Calculations on a Rh interstitial in 4H-SiC (P63mc) (4H polytype, charge +2, spin 1/2, about Cs symmetry, nucleus: Si with 4 C at 1.87 to 1.89 Å, 3.74 Å from the atom with the most spin) with PBEsol on HSE06 geometries (remark: the isotropic part lacks core polarization) yield a ²⁹Si Fermi contact term of -22.3 MHz and an anisotropic ²⁹Si hyperfine constant b (A∥ = a + 2b) of -1.83 MHz. With PBEsol on HSE06 geometries, we obtain for Te on Si's site next to Zn on Si's site in diamond cubic Si (Fd-3m) (charge +1, spin 1/2, about Cs symmetry, nucleus: Si with 4 Si at 2.35 to 2.36 Å, 3.79 Å from the atom with the most spin, mean of 2 alike) (remark: probably depends on the cell's size; the isotropic part lacks core polarization) a ²⁹Si Fermi contact term of -4.34 MHz and an anisotropic ²⁹Si hyperfine constant b (A∥ = a + 2b) of -2.44 MHz.